Simulation summary

In3Ga2As5 (space group C2), (100) surface, 9.4 Å film by HSE06 (remark: doubtful: the cells may differ in a second way, such as a distortion that only some of them made, so their differences needn't come from the stated change) → ionization energy 5.22 eV
CuPbF6 (space group P-1) by r²SCAN → largest spin moment on one atom 0.837 μB
Cu4CaP2 (space group R-3m, no. 166), Si-on-P substitution, substitution level 1/8 by HSEsol → density of states within about 0.4 eV of the Fermi level 0.142 states/eV per atom
TiHf2Se6 (space group P-31m, no. 162), two-dimensional crystal, 4L by r²SCAN+D3(BJ) → cleavage energy 0.39 J/m2
SrCaMgP2 (space group Cmc21), (110) surface, 8.2 Å film by r²SCAN → calculated band gap 1.23 eV
AgBaSb, thin film exposing the (100) face, around 7 Å in thickness, indices relative to the ordered structure's axes, outermost Ag exchanged for Au by MS-B86bl → work function 3.09 eV
IrCo5Al2 (space group Amm2), neutral Al-on-Co antisite (site 1 of 3), 32-atom cell by GGA-PBEsol → density of states within about 0.4 eV of the Fermi level 1.243 states/eV per atom, spin polarisation near the Fermi level -55.95 %, net spin moment of the cell 24.31 μB, largest spin moment on one atom 1.411 μB
Y6Zn5Al (space group Cmmm) by GGA-PBEsol → bulk modulus 67 GPa
CrTiHf2N4(100) slab (space group I-4m2, no. 119), 6.6 Å thick layer by r²SCAN+rVV10 → density of states within about 0.2 eV of the Fermi level 0.227 states/eV per atom, largest spin moment on one atom 3.137 μB
Zr3Ge2SiN8 (space group Imm2, no. 44), neutral N vacancy (next to 1 Ge and 3 Zr), supercell size: 28 atoms by HISS → calculated widest gap near the Fermi level 0.358 eV, calculated gap between filled and empty levels 0.000 eV
Sn4Cu2Ag (space group R-3m, no. 166) by GGA-PBEsol → bulk modulus 79 GPa
Pt4PdZn5 (space group P4/mmm), (110) surface, 8.0 Å film by r²SCAN → mean distance to the nearest neighbour 2.618 Å, distance between the film's outermost nuclei 6.240 Å, shortest distance between two atoms 2.585 Å